DFT results

Compound & Space group & Functional & V/N [Å^3/atom] \\
\hline
W₂CSe₂ & #166 & rVV10 & 17.5 \\
POF & #4 & LDA & 13.2 \\
ordered Ga₂.₅Al₀.₅NAs₂ & #156 & r2SCAN & 18.8 \\
TaZr₂CN₂ & #44 & r2SCAN+rVV10 & 11.7 \\